Calculated properties

r2SCAN with spin–orbit coupling gives cubic InTaF6 (#225) a valence-band spin splitting of 0.00 meV, a valence-band linear Rashba/Dresselhaus spin-splitting coefficient of 0.00 eV Å, a conduction-band split-off energy of 0.47 eV, a spin splitting ΔCB of 0.00 meV and a coefficient α of the linear-in-k spin splitting in the conduction band of 0.00 eV Å.